First-principles data

Formula & System & Functional & Remark & Result \\
\hline
the Σ17 (334)[1-10] symmetric tilt grain boundary in rock-salt TiN & - & r2SCAN & not checked against measurements & work of separation of the interface 3.88 J m-2 \\
H at the coincidence-site-lattice interface Ru(0001)/β-Si$_3$N$_4$(0001) & one solute atom per 1.58 nm², matched at 25:3 surface cells, rotated by 30°, Si3N4 strained by 2.6% and 2.6% & r2SCAN & not checked against measurements; an idealized interface, with no sites tried inside the Si3N4; may not be fully relaxed & interstitial-solute segregation energy to the Ru fracture surface from bulk ruthenium (negative for favorable segregation) -0.96 eV \\